First-principles data

| compound | system | method | remark | result |
|---|---|---|---|---|
| Mo(110) with 0.9 I/nm² on the terrace | etch step *MoI + *I → MoI2(g) (the Mo is an adatom, and takes I from the terrace), surface unit cell of 1.12 nm² | r2SCAN+rVV10 | not checked against measurements | reaction energy (to the adsorbed products, before desorption) 0.15 eV |
| CH₃OH* → CH₂OH* + H* on Ru(0001) precovered with 1.3 dmbd nm⁻² | 1.59 nm² cell, dmbd: 2,3-dimethylbutadiene | optB88-vdW//rev-vdW-DF2 | not checked against measurements | reaction energy (each species adsorbed separately) -0.06 eV |
| HfSi(210) surface reaction SiHBr* → SiH* + Br* (Si-terminated slab, cell edges b < c < a) | - | r2SCAN+rVV10//rev-vdW-DF2 | not checked against measurements | reaction energy (each species adsorbed separately) -0.12 eV |
| CH₃C(O)O(a) → CH₂C(O)O(a) + H(a) on the Ir(100) facet | - | rev-vdW-DF2 | not checked against measurements | reaction energy (each species adsorbed separately) -0.09 eV |
| amorphous La2Si2O7 | reaction Si-O + NH3 → Si-NH2 + H-O of one molecule with one Si-O bond, at one 1.71 Å bond picked as typical, with the attacked Si bonded to 4 O, and the leaving O to 2 Si and 1 La at angles of 88° and 127° to the bond | r2SCAN+rVV10 | this method missed its lab check on reaction energies; a learned potential made the glass; other bonds change too; the search is unsure in glasses with a metal; includes a lasting rearrangement of the glass | reaction energy (from the free gas and the empty glass, negative if favourable) 1.07 eV |
| splitting of surface-bound SiH₄ into adsorbed SiH₃ and one hydrogen adatom on the silicon-terminated (110) face of Mo₃Si precovered with 8.9 chlorine atoms per square nanometer | 1.35 nm² surface supercell | r2SCAN+rVV10//rev-vdW-DF2 | not checked against measurements; the layer rearranges into a higher form than its reference, and a lower one may exist | reaction energy (each species adsorbed separately) 0.47 eV |
| clean AlN(0001)-(2×2) surface with Al adatoms | reaction SiH2Cl2(g) → SiH2Cl* + Cl* (dissociative adsorption; SiH2Cl goes to the Al rest atom and Cl to the Al adatom) at an adatom and the nearest rest atom (bare Al and bare Al), 1.00 nm² surface cell | r2SCAN+rVV10 | not checked against measurements | reaction energy (from the separated reactants to the product, at the best site found) -2.54 eV |
| reaction Co(acac)2* + H* → Co(acac)* + Hacac* on Co/Si-terminated CoSi2(110) | Hacac: acetylacetone (enol), acac: acetylacetonate | r2SCAN+rVV10//rev-vdW-DF2 | this method puts whole depositions too far uphill | reaction energy (each species adsorbed separately) -0.93 eV |
| reaction CCCCC* → CCC* + C2* on Al/Cu-terminated θ-CuAl₂(101) | - | rev-vdW-DF2 | not checked against measurements; the surface itself rearranges | reaction energy (each species adsorbed separately) 0.30 eV |
| HfF₄ in the amorphous phase | ligand transfer F* + Sn(acac)2 → acac* + SnF(acac), which hands acac to a top Hf atom (originally bonded to 6 F), surface unit cell of 1.39 nm² | r2SCAN+rVV10 | not checked against measurements; one site of one small amorphous model | reaction energy (from the separated reactants to the separated products) -1.15 eV |
| NH₂-terminated α-cristobalite SiO₂(101) at 4.9 NH₂ nm⁻² | etch step (*O)SiF3 + HCl(g) → *OH + SiClF3(g) (HCl breaking the last Si-O back bond; once the site has reacted with 2 HF), 1.63 nm² supercell | HSE06-D3(BJ)//r2SCAN+rVV10 with a CCSD(T) cluster correction | not checked against measurements; the surface is metastable, as it has a lower form | reaction energy (from the separated reactants to the separated products) 0.81 eV; reaction energy (from the separated reactants to the adsorbed products, before desorption) 0.37 eV |
| breakdown of CH₃C already adsorbed on Al/Co-terminated CoAl(110) into CH₃* and adsorbed C | - | rev-vdW-DF2 | not checked against measurements | reaction energy (each species adsorbed separately) 0.46 eV |
| reaction CoCp(CO)2* + O* → Co(CO)2* + cyclo[CH(O)CHCHCHCH]* on Co(0001) | - | r2SCAN+rVV10//rev-vdW-DF2 | this method puts whole depositions too far uphill; its magnetic state may differ from rev-vdW-DF2's | reaction energy (each species adsorbed separately) 0.81 eV |
| amorphous hydrogenated silicon with 10 at.% hydrogen content (simulated as H₁₂Si₁₀₈) | reaction Si-H + HCl → Si-Cl + H2 of one molecule with one Si-H bond, one 1.5 Å Si–H bond chosen for a low-energy product, attacked Si bonded to 1 H and 3 Si, leaving H bonded to 1 Si | r2SCAN+rVV10 | this method missed its lab check on reaction energies; a learned potential made the glass; some cells of the glass have a lower form | reaction energy (from the free gas and the empty glass, with the by-product removed to the gas, negative if favourable) -0.92 eV |
| surface reaction C₆H₆(ads) + O(ads) → cyclo[CCHCHCHCHCH](ads) + OH(ads) on Rh(100) | - | optB88-vdW//rev-vdW-DF2 | not checked against measurements | reaction energy (each species adsorbed separately) 0.90 eV |
| reaction Ru(acac)(CO)* → Ru(CO)* + acac* on Al/Ru-terminated RuAl(110) | acac: acetylacetonate | r2SCAN+rVV10//rev-vdW-DF2 | this method puts whole depositions too far uphill; the slab's lower magnetic state isn't used | reaction energy (each species adsorbed separately) 0.42 eV |
| the reaction H2* → 2 H* on Al-terminated γ-TiAl(110) precovered with 7.3 I per nm² | 1.37 nm² cell | rev-vdW-DF2 | not checked against measurements; the surface itself rearranges; the layer rearranges into a lower form than its reference; an adsorbed state may be short-lived; the search may have missed a lower arrangement of the layer; may include a further rebuilding of the surface | reaction energy (each species adsorbed separately) -1.92 eV |
| surface reaction AlF₃* → AlF₂* + F* on aluminum-terminated D023-ZrAl₃(110) | - | RPBE//rev-vdW-DF2 | this method puts whole depositions too far uphill | reaction energy (each species adsorbed separately) 0.27 eV |
| reaction Ni(CH3CH(CH2)CH3)Cl* → Ni(CH3C(CH2)CH3)Cl* + H* on Al-terminated NiAl(100) | - | r2SCAN+rVV10//rev-vdW-DF2 | this method puts whole depositions too far uphill; a bond is so stretched that an adsorbate may be little more than its pieces | reaction energy (each species adsorbed separately) -0.28 eV |
| surface site with coordination number 5 on α-AlF₃(011̄2) | ligand transfer F* + Zn(C2H5)2 → C2H5* + ZnF(C2H5), which hands C2H5 to a top Al atom (originally bonded to 5 F), surface unit cell of 1.92 nm² | RPBE//r2SCAN+rVV10 | not checked against measurements; the product has a lower form | reaction energy (from the separated reactants to the separated products) 1.85 eV; desorption energy of the gaseous product 0.78 eV |
| reaction cyclo[C(CH3)(NCH3)N(CH3)SiH]* → SiHN(C(CH3)(NCH3))(CH3)* on Ni/Si-terminated NiSi(010) (axes b < a < c) | - | optB88-vdW//rev-vdW-DF2 | not checked against measurements | reaction energy (each species adsorbed separately) -0.65 eV |
| diamond(111), with one H on each top C atom | etch step (*C)3CH + I(g) → (*C)3C• + HI(g) (I• taking H), 0.88 nm² cell | r2SCAN+rVV10 | not checked against measurements; without the halogen atom's spin-orbit coupling | reaction energy (from the separated reactants to the separated products) 0.97 eV |
| H-free amorphous silicon oxycarbide with 9 at.% C (Si₄₂C₁₀O₆₄ model) | reaction Si-C + HCl → Si-Cl + H-C of one molecule with one Si-C bond, reactive Si–C bond of 1.88 Å, one chosen for a low product, attacked Si bound to 3 O and 1 C, leaving C bound to 4 Si, angles 108°, 110° and 128° to the bond | r2SCAN+rVV10 | this method missed its lab check on reaction energies; the glass is a bond-switching model | reaction energy (from the free gas and the empty glass, negative if favourable) -1.84 eV |
| pristine GaAs(110) | etch step (*AsH)(*F)GaF2 → the surface without it + GaF3(g) (GaF3 leaving; once the site has reacted with 3 HF), 1.35 nm² supercell | r2SCAN+rVV10 | not checked against measurements | reaction energy (to the separated products) 2.01 eV; desorption energy of the gaseous product 1.97 eV |
| AlH₂Br(a) → AlH₂(a) + Br(a) on the W(110) facet | - | r2SCAN+rVV10//rev-vdW-DF2 | this method puts whole depositions too far uphill | reaction energy (each species adsorbed separately) -0.19 eV |
| GaF₃(011̄2) slab at its fivefold-coordinated site | ligand transfer F* + SiCl(CH3)3 → Cl* + SiF(CH3)3, which hands Cl to a top Ga atom (originally bonded to 5 F), surface unit cell of 2.01 nm² | r2SCAN+rVV10 | not checked against measurements; the ligand ends on another atom | reaction energy (from the separated reactants to the separated products) -0.61 eV; desorption energy of the gaseous product 0.95 eV |
| CH₃C(CH)O(a) → CH₃C(C)O(a) + H(a) on the Pt(111) facet | - | RPBE//rev-vdW-DF2 | not checked against measurements | reaction energy (each species adsorbed separately) -0.24 eV |
| surface step NiHCl* + H* ⟶ NiCl* + H₂* on Ni₂Al₃(101̄1) terminated by Al | - | rev-vdW-DF2 | this method puts whole depositions too far uphill | reaction energy (each species adsorbed separately) 0.77 eV |
| Si0.5Ge0.5(100)-(2×1), with one Cl on each dimer atom | etch step (*Si)GeCl3 + *Ge-Cl → *Si + *Ge + GeCl4(g) (GeCl4 leaving, with a neighbour's Cl; once the site has reacted with 2 Cl2), at the Ge that starts bonded to Cl at 2.18, Cl at 2.18, Cl at 2.19, Cl at 2.78 and Si at 2.53 Å, whose 2.53 Å bond breaks, 1.22 nm² cell | rev-vdW-DF2//r2SCAN+rVV10 | not checked against measurements; includes the strain of a crowded layer; may include the relief of strain in an etched pit; one random arrangement of the alloy | reaction energy (to the adsorbed products, before desorption) -0.90 eV |
| amorphous Na2Si2O5 | reaction Na-O + HF → Na-F + H-O of one molecule with one Na-O bond, at one 2.23 Å bond picked as typical, with the attacked Na bonded to 5 O, and the leaving O to 1 Si and 3 Na at angles of 97°, 97° and 134° to the bond | r2SCAN on r2SCAN+rVV10 geometries | the same calculation in r2SCAN+rVV10 missed its lab check on reaction energies; a learned potential made the glass; other bonds change too; the search is unsure in glasses with a metal; the molecule falls apart with no barrier; the attacked bond doesn't fully break | reaction energy (from the free gas and the empty glass, negative if favourable) -0.87 eV |
| the reaction SiH2I2* → SiHI2* + H* on Si-terminated TaSi2(10-12) precovered with 6.5 I per nm² | 1.53 nm² cell | r2SCAN+rVV10//rev-vdW-DF2 | not checked against measurements; the surface itself rearranges; an adsorbed state may be short-lived; it may split as it lands; the layer rearranges into a higher form than its reference, and a lower one may exist; the search may have missed a lower arrangement of the layer | reaction energy (each species adsorbed separately) 0.82 eV |
| glassy WO₃ | reaction W-O + NH3 → W-NH2 + H-O of one molecule with one W-O bond, attack on W bonded to 6 O, cleaving one typical 1.93 Å bond to O that bridges 2 W at 109° | r2SCAN+rVV10 | this method missed its lab check on reaction energies; a learned potential made the glass; its cells are open ones, with large voids; the search is unsure in glasses with a metal; the attacked bond doesn't fully break | reaction energy (from the free gas and the empty glass, negative if favourable) 0.01 eV |